| formula | space group | system | functional | remark | result | expt. |
|---|---|---|---|---|---|---|
| hexagonal TiMoS4 | P-6m2 | - | PBEsol | doubtful: it includes the strain energy of another functional's geometry | formation energy from the elements -1.09 eV per atom | - |
| trigonal Sr3SiS | P3m1 | at 2 gigapascals | PBEsol | - | theoretical E_g (direct) 0.467 eV | - |
| rhombohedral PbRuO3 | R3m | - | PBEsol | not the ground state | total magnetic moment per atom 0.31 μB/atom | - |
| BaPd2P2 | P4/mmm | - | revPBE | doubtful: it includes the strain energy of another functional's geometry | formation energy from the elements -0.77 eV per atom | - |
| rhombohedral sodium hydrogen sulfide | R3m | - | LDA | - | formation energy from the elements -0.86 eV per atom | NaSH (II, R-3m): formation enthalpy = -56.5 kcal/mol |
| rhombohedral MgCdSSe | R3m | uniaxially strained by +2.25% along [11-20] | PBEsol | - | unit cell dimension c 20.17 Å; theoretical density 4.033 g/cm3; average nearest-neighbor distance 2.495 Å; minimum distance from S to its nearest neighbors 2.441 Å; maximum first-shell bond length around sulfur 2.551 Å; mean ε_trans -0.834 % | - |
| tetragonal thallium monosulfide | I4/mcm | - | r2SCAN | - | theoretical density 7.844 g/cm3; average nearest-neighbor distance 2.826 Å; unit-cell parameter a 12.27 Å; unit cell dimension c 5.317 Å; average distance from the S site to the atoms in its nearest-neighbour shell 2.538 Å | TlS (tetragonal, I4/mcm): density = 7.62 g/cm³ |
| trigonal Ge2SbAsTe5 | P3m1 | under biaxial strain of -1.5% in the (0001) plane | rev-vdW-DF2 | - | ΔE vs. the undeformed cell 3.451 meV atom⁻¹; average of the two in-plane principal stresses (tension taken as positive) -1.287 GPa | - |
| ReWS4 | P-6m2 | on the lattice of TaWS4 | PBE+D3(BJ) | - | density of electronic states g(E) within roughly 0.2 eV on either side of the Fermi level 0.484 states/eV per atom; spin polarization near E_F 17.36 %; highest spin magnetic moment among all atomic sites 0.400 μ_B | - |
| hexagonal Nb5P6 | P6_3/mcm | - | MACE-MPA-0 (machine-learned potential) | - | formation energy from the elements -0.65 eV per atom | - |
| InBP2 | P3m1 | +3% uniaxial strain along [0001] | revPBE | - | density of electronic states g(E) within roughly 0.2 eV on either side of the Fermi level 0.153 states/eV per atom; Fermi velocity averaged over the Fermi surface 3.667 10⁵ m/s; ΔE vs. the undeformed cell 11.19 meV atom⁻¹; applied uniaxial stress (σ > 0 for tension) 5.521 GPa | - |
| Mo2S3Se | - | ultrathin sheet | PBEsol | - | harmonic average of the effective mass of holes over crystal directions 0.601 m₀ | - |